First-principles data

In3Mn2FeO9 (Cmc21) was studied in PBE+U, where its maximum atom-resolved spin moment equals 4.200 Bohr magnetons.
Within DFT-PBEsol, tetragonal CoRh (P4/mmm) (remark: doubtful: a missing or small moment may come from starting with too little spin, or none) is found to have a DOS within ~0.4 eV of EF of 1.735 states/eV per atom.
monoclinic ScLiN2Br2 (P2_1/c) was studied in DFT-PBEsol, where its DOS within ~0.4 eV of EF equals 0.344 states/eV per atom.
trigonal Cd3SSeTe (P3m1) (+3% biaxial strain in the (0001) plane) was studied in DFT-r2SCAN, where its ΔE vs. the undeformed cell equals 12.44 meV per atom and its mean biaxial stress (tension positive) equals 2.334 GPa.
monoclinic Pt4SiGe3 (Pm) (+2% biaxial strain in the (100) plane) was studied in PET-OMAD-S (machine-learned potential), where its ΔE vs. the undeformed cell equals 5.650 meV per atom and its mean biaxial stress (tension positive) equals 2.843 GPa.
cubic indium metal (Pm-3m) was studied in DFT-PBEsol, where its D_calc equals 6.973 g/cm^3, its mean nearest-neighbour (NN) spacing equals 3.013 angstrom, its a-axis lattice constant equals 3.013 angstrom and its ⟨dNN⟩ (In site, 6-fold coordination) equals 3.013 angstrom. In the lab, In (I4/mmm) shows a density of 7.286 g/cm³ (298 K).
Within DFT-r2SCAN, a sheet of Mo3S4Se2 (+1% biaxial strain in its plane) (remark: doubtful) is found to have an IP of 6.10 eV.
Within DFT (LDA), a two-dimensional structure of Hf4SSeTe6 is found to have a work function φ of 5.02 eV.
Within GFN1-xTB (tight binding), trigonal Si2CGe (P3m1) (+1% biaxial strain in the (0001) plane) is found to have a DOS within ~0.4 eV of EF of 0.093 states/eV per atom, a ΔE vs. the undeformed cell of 1.942 meV per atom and a mean biaxial stress (tension positive) of 1.927 GPa.
Within DFT-PBE, TiSiO4 (F-43m) (on the lattice of GeSiO4) (remark: doubtful) is found to have a reciprocal of the direction-averaged inverse hole effective mass of 1.604 m0.
In2AlAs2Sb (Imm2) was studied in PBEsol0, where its calculated minimum vertical band gap equals 1.104 eV.
hexagonal Mo2TaC3 (P-6m2) (+1.6% uniaxial strain along [0001], other dimensions held) was studied in PET-OMat-S (machine-learned potential), where its ΔE vs. the undeformed cell equals 6.042 meV per atom and its σ (uniaxial, tension positive) equals 10.98 GPa.